DFT results

crystal  symmetry  case  functional  result  experimental value
Ta2CN  Imm2  -  PET-OMat-S (machine-learned potential)  energy of formation -0.80 eV per atom  -
Ag3Bi  Pmm2  -  DFT (LDA)  volume 19.4 Å³ per atom  -
Ge3Sn3N8  Pm  +2% uniaxial strain along [001], other dimensions held  DFT-PBE  mean distance to the nearest neighbour 1.924 Å; shortest distance from N to its first shell of neighbours 1.868 Å; longest distance from N to its first shell of neighbours 2.117 Å  -
θ-TaN  P-6m2  -  BLYP  density of states at the Fermi level 0.034 states/eV per atom  -
LaY  P-6m2  at 8 gigapascals  DFT-PBE  density of states within about 0.2 eV of the Fermi level 1.476 states/eV per atom  -
ordered Sn0.125Si0.875  Pm  (001) in-plane biaxial strain of -1%  GFN1-xTB (tight binding)  volume 22.7 Å³ per atom  -
hexagonal Li3P  P63/mmc  +1% biaxial strain in the (11-20) plane  DFT-PBE  lattice constant a 4.275 Å; lattice constant c 7.659 Å; density 1.429 g/cm³; mean distance to the nearest neighbour 2.499 Å; shortest distance from Li to its first shell of neighbours 2.455 Å; longest distance from Li to its first shell of neighbours 2.797 Å  unstrained Li3P (Na3As type, P63/mmc): a = 4.26, c = 7.58 Å, density = 1.43 g/cm³ (298 K)
PbAl2TiO6  R32  at 6 gigapascals  DFT-HSE06  calculated band gap 1.52 eV  -
Nb3Mo3PtAl  Pmm2  -1% uniaxial strain along [100]  DFT-PBE  calculated band gap 0.00 eV  -
Li3PS4  I-42m  +2% strain applied along the [110] axis  optB88-vdW  lowest optical phonon at the zone centre (negative if imaginary) 93.60 cm⁻¹  -
Mn3Fe3SnGe  P-6m2  at 5 gigapascals  DFT-PBEsol  net moment 1.28 μB per atom  -
ordered Mg0.25Zn0.75Se  Cm  -  vdW-DF2  mean electron mass 0.09 electron masses  -
HfSnS4  -  sheet, +3% uniaxial strain along a shortest lattice vector  DFT-PBEsol  ionization potential 6.61 eV  -
HgSe2  Pa-3  -  DFT-PBEsol  density of states within about 0.4 eV of the Fermi level 0.237 states/eV per atom; elastic constant C11 47.56 GPa; elastic constant C12 55.41 GPa; elastic constant C44 14.12 GPa  -
Pd2Si  Fm-3m  -  DFT-PBE  energy of formation -0.61 eV per atom  Pd2Si (P-62m): formation enthalpy = -240 kJ/mol (298 K)
cristobalite-type BAsO4  -  (001) in-plane biaxial strain of -1.5%  DFT-PBEsol  lattice constant a 4.454 Å; lattice constant c 6.901 Å; density 3.632 g/cm³; mean distance to the nearest neighbour 1.514 Å; shortest distance from B to its first shell of neighbours 1.472 Å; longest distance from B to its first shell of neighbours 1.472 Å  unstrained BAsO4 (tetragonal, I-4): a = 4.467, c = 6.79 Å, density = 3.642 g/cm³ (calculated from X-ray cell)